HSE06-D3(BJ)//r²SCAN+rVV10 predicts that the etch step (*Ge)GeCl3 → *GeCl + GeCl2(g) (GeCl2 leaving; once the site has reacted with 2 HCl) on H/Ge(100)-(2×1) with H-Ge-Ge-H dimers (simulation box with 1.28 nm² in-plane area) (remark: not checked against measurements; may include the relief of strain in an etched pit) has a reaction energy to the adsorbed final state, before desorption of 0.57 eV. HSE06-D3(BJ)//r²SCAN+rVV10 gives the reaction O-H* + Al(acac)3 → O-Al(acac)2* + Hacac (first ligand exchange) on hydroxylated α-phase Al₂O₃(0001) at 15.3 bridging OH per nm² (simulation box cross-sectional area: 1.37 nm2) (remark: not checked against measurements) a reaction energy at the best site found, after byproduct desorption and relative to the separated reactants of -0.48 eV. r²SCAN+rVV10 predicts that the etch step (*NH)2(*O)SiF + HCl(g) → (*NH)2SiClF + *OH (HCl breaking the Si-O back bond) on a-Si₂N₂O slab carrying 1.7 NH₂, 3.4 OH and 3.4 NH per nm² of surface (Si–F = 1.59 Å, Si–O = 1.64 Å and Si–N = 1.69/1.71 Å at the reacting Si before scission of its 1.64 Å bond, 1.18 nm² supercell) (remark: not checked against measurements; its edge-sharing tetrahedra may be unusually reactive; one patch of a glass that a learned potential made; one site of one small amorphous model; the surface is metastable, as it has a lower form) has a reaction energy ΔE_r (product relative to isolated reactants) of -0.19 eV. r²SCAN+rVV10//rev-vdW-DF2 predicts that the reaction Rh(CH2CHCHCH)(Cp)* → Rh(Cp)* + CH2CHCHCH* on Rh(100) (remark: this method puts whole depositions too far uphill; an adsorbate's ring lies on the surface, and has nearly left its metal) has a surface reaction energy ΔE, each adsorbate in its own cell of -0.02 eV. optB88-vdW//rev-vdW-DF2 gives the reaction AlH(CH3)2* → AlH(CH3)* + CH3* on Al/Ir-terminated IrAl(110) precovered with 9.8 F per nm² (1.02 nm² cell) (remark: this method puts whole depositions too far uphill; the surface itself rearranges; the layer rearranges into a higher form than its reference, and a lower one may exist; an adsorbed state may be short-lived; it may split as it lands; the layer has a lower arrangement that the search missed; the search may have missed a lower arrangement of the layer; may include a further rebuilding of the surface) a surface reaction energy ΔE, each adsorbate in its own cell of -0.47 eV. optB88-vdW//rev-vdW-DF2 gives the dissociation step cyclo[C(CH₂CH₃)(SiI₃)CHCHCHCH]_ads → CpEt_ads + SiI₃_ads on the CoSi₂(110) slab with Co and Si in its terminating layer (remark: not checked against measurements) a surface reaction energy ΔE, each adsorbate in its own cell of -1.43 eV. r²SCAN+rVV10//rev-vdW-DF2 gives the reaction HfCpNCl2* → HfNCl2* + (Cp)* on Hf/N-terminated HfN(100) (remark: this method puts whole depositions too far uphill) a surface reaction energy ΔE, each adsorbate in its own cell of -0.15 eV. r²SCAN+rVV10//rev-vdW-DF2 predicts that the AlFI₂* → AlFI* + I* step on Al-terminated D0₂₃-ZrAl₃(110) (remark: this method puts whole depositions too far uphill) has a surface reaction energy ΔE, each adsorbate in its own cell of 0.05 eV.